Computed values

At the DFT-PBEsol level, a neutral Al-on-C antisite (next to 6 Ti) in Ti3WAl2C2 (P3m1) (32-atom cell) shows a D(E) averaged from about 0.4 eV below to about 0.4 eV above EF of 0.458 states/eV per atom. According to v2-sregTM, Pt2Cu (Pnma) has a D(E) averaged from about 0.4 eV below to about 0.4 eV above EF of 0.864 states/eV per atom. At the DFT-r2SCAN level, Mn substituting for Ni in L12 PtNi3 (Pm-3m) (1 in 24) shows a D(E) averaged from about 0.4 eV below to about 0.4 eV above EF of 1.079 states/eV per atom, a spin polarization ratio near the Fermi energy of -69.06 %, a total spin magnetic moment of the cell of 25.84 μ_B and a maximum spin magnetic moment on a single atom of 3.792 μ_B. At the DFT (LDA) level, cubic Al₁₂Re (Im3̄) shows a D(E) averaged from about 0.4 eV below to about 0.4 eV above EF of 0.243 states/eV per atom. At the DFT-PBEsol level, a neutral yttrium vacancy defect (site 1 of 2) in tetragonal CaLaRuY₂ (P4/mmm) (calculated in a cell of 30 atoms) shows a D(E) averaged from about 0.4 eV below to about 0.4 eV above EF of 1.008 states/eV per atom. According to DFT-PBEsol, a neutral Sr-on-Ba antisite in Ba2SrReO6 (R-3) (30-atom cell) (remark: doubtful: the moment doesn't fit the electron count, so bands are partly filled on this k-mesh) has a D(E) averaged from about 0.4 eV below to about 0.4 eV above EF of 0.474 states/eV per atom, a spin polarization ratio near the Fermi energy of 26.07 %, a total spin magnetic moment of the cell of 1.775 μ_B and a maximum spin magnetic moment on a single atom of 0.345 μ_B. According to DFT-r2SCAN, monoclinic S₂SbSc₄Te (P2/m) has a D(E) averaged from about 0.4 eV below to about 0.4 eV above EF of 0.468 states/eV per atom, a Voigt–Reuss–Hill shear modulus of 53.24 GPa, a modulus of elasticity (Hill average) of 131.8 GPa, a ν (Hill average) of 0.238, a longitudinal sound velocity vl (polycrystalline) of 5.671 km/s and a transverse wave speed cT in a polycrystalline solid of 3.324 km/s. According to DFT-PBEsol, an antimony-on-bismuth substitution in tetragonal BiGaPt₅ (P4/mmm) (1 in every 4 substituted) has a D(E) averaged from about 0.4 eV below to about 0.4 eV above EF of 0.381 states/eV per atom. At the DFT-r2SCAN level, an arsenic-on-aluminum substitution (next to 9 Al and 5 Ru) in tetragonal Al₃Ru₂ (I4/mmm) (1 in every 27 substituted) shows a D(E) averaged from about 0.4 eV below to about 0.4 eV above EF of 0.268 states/eV per atom. At the rVV10 level, a neutral selenium vacancy defect (site 2 of 2) in monoclinic Pt₃SSe₂Te₃ (Cm) (calculated in a cell of 27 atoms) shows a D(E) averaged from about 0.4 eV below to about 0.4 eV above EF of 0.396 states/eV per atom. At the DFT-HSE06 level, trigonal In₇Sn₂ (P3̄1m) shows a D(E) averaged from about 0.4 eV below to about 0.4 eV above EF of 0.450 states/eV per atom. According to OFR2, trigonal B₆Hf₂Sc (P3̄1m) has a D(E) averaged from about 0.4 eV below to about 0.4 eV above EF of 0.173 states/eV per atom. At the BLYP level, C14 TiZn₂ shows a D(E) averaged from about 0.4 eV below to about 0.4 eV above EF of 0.733 states/eV per atom, a spin polarization ratio near the Fermi energy of -14.33 % and a maximum spin magnetic moment on a single atom of 1.041 μ_B. According to OFR2, a neutral molybdenum vacancy defect (site 6 of 7) in orthorhombic ordered W₀.₂₅Mo₁.₇₅N (Pmm2) (calculated in a cell of 24 atoms) has a D(E) averaged from about 0.4 eV below to about 0.4 eV above EF of 0.550 states/eV per atom. According to r2SCAN+SOC, trigonal Ge₄SiSn₇ (P3m1) has a D(E) averaged from about 0.4 eV below to about 0.4 eV above EF of 0.095 states/eV per atom. At the DFT-r2SCAN level, a neutral magnesium-on-indium antisite in tetragonal InMg₂Nb (P4/mmm) (calculated in a cell of 32 atoms) shows a D(E) averaged from about 0.4 eV below to about 0.4 eV above EF of 0.382 states/eV per atom.